Calculated properties

low-density amorphous InGaZnO4 (4.75 g/cm³), O atom (bonded to 1 In and 2 Zn at 1.86 to 2.00 Å), melt-quench model no. 6, without defects
functional: HSE06 on r2SCAN geometries
remark: such values missed their lab check; a learned potential made the glass
¹⁷O quadrupole coupling constant (C_Q): 4.96 MHz